At the DFT-HSE06 level, substitutional Cd on the Ge site (CdGe) in Ge4SeS3 [#2] (an ordered alloy, on the 2i site with 3 S neighbours at a mean 2.44 Å) shows a distance between Cd and its nearest neighbor S in the 0 charge state of 2.56 Å, a Cd off-site displacement, q = 0 of 0.33 Å, a distance between Cd and its nearest neighbor S in the -2 charge state of 2.64 Å and a Cd off-site displacement, q = -2 of 0.34 Å.